## Lu2 S7 Zr2 [#227]
MS0 results
effective mass of electrons: 0.36 m_0